DFT results

Q: What does r2SCAN on HSE06 geometries give for the V(Si)–Ge(Si) complex in diamond cubic Si (Fd-3m) (charge +1, spin 1/2, about Cs symmetry, nucleus: Si with 4 Si at 2.35 to 2.36 Å, 3.84 Å from the atom with the most spin, mean of 2 alike) (remark: sensitive to the k-mesh)?
A: The net spin on the atom (in its Voronoi cell) is 0.036 electrons.